DFT results

Formula	Symmetry	Case	Functional	Remark	Result
H-terminated Si₀.₅Ge₀.₅(100)-(2×1) (one H per dimer atom)	-	reaction Ge-H* + SiHCl3 → Ge-Cl* + SiH2Cl2, slab cell with a surface area of 1.22 nm²	optB88-vdW//r2SCAN+rVV10	not checked against measurements; one random arrangement of the alloy	reaction energy to the adsorbed products, relative to the separated reactants -0.28 eV; ΔE, separated reactants → separated products 0.04 eV; by-product desorption energy 0.32 eV
orthorhombic I₃OW	Pnnm	-	rev-vdW-DF2	not checked against measurements; open d shells are described poorly without a U	Gibbs free energy of formation at 200 °C in the harmonic approximation, from solid W, O₂ gas at 1 bar and I2 gas at 1 bar -0.611 eV/atom; Gibbs free energy of formation at 300 °C in the harmonic approximation, from solid W, O₂ gas at 1 bar and I2 gas at 1 bar -0.546 eV/atom; Gibbs free energy of formation at 400 °C in the harmonic approximation, from solid W, O₂ gas at 1 bar and I2 gas at 1 bar -0.483 eV/atom
non-crystalline Al₂O₃ carrying 7.2 OH per nm² of surface	-	surface O atom (bonded to H and 2 Al; donating an H bond to O; 2.5 Å below the adsorbate-free surface's top heavy atom) beside intact adsorbed InCl3, areal coverage of 0.90 per square nanometer	r2SCAN on r2SCAN+rVV10 geometries	one small patch, and a learned potential made the glass; the surface is metastable, as it has a lower form; a bond of the surface opens	ground-state partial charge on O from Bader analysis -1.55 e; final-state partial charge on O from Bader analysis, including the charge of the core hole -0.91 e
ZrCl4 adsorbed on hydroxylated bixbyite Y2O3(111), with 3.1 bridging OH per nm²	-	coverage 0.52 per nm², reacted: split into ZrCl3 (on O and Y) and Cl (on Y), 1 Zr-Cl bond opened	r2SCAN+rVV10	not checked against measurements; other products may be lower	ΔE_ads, reactive, from the gas phase (exothermic < 0) -5.35 eV